Calculated properties

Compound & Space group & Method & Remark & Formation energy [eV per atom] & experimental value \\
\hline
MgScS$_2$ & R-3m & AM05 & - & -1.56 & - \\
Sc$_4$Ti$_4$Si$_3$Ge & I4mm & DFT-LDA & doubtful: it includes the strain energy of another functional's geometry & -0.74 & - \\
Nb$_4$VRu & P4/mmm & SevenNet-0 (machine-learned potential) & - & -0.05 & - \\
Ti$_3$MgC & Pm-3m & hybrid DFT (HSE06) & doubtful: it includes the strain energy of another functional's geometry & -0.40 & - \\
AuIn$_2$ & Fm-3m & DFT (PBEsol) & - & -0.25 & formation enthalpy = -18 kcal/mol (298.15 K) \\
ordered PbSe$_{0.5}$Te$_{0.5}$ & C2/m & PET-OMAD-S (machine-learned potential) & - & -0.44 & - \\
LaCu2SnGe & I4mm & PET-OMat-S (machine-learned potential) & - & -0.50 & - \\
Be$_2$Mg$_2$Se$_3$Te & R3m & hybrid DFT (HSE06) & - & -0.92 & - \\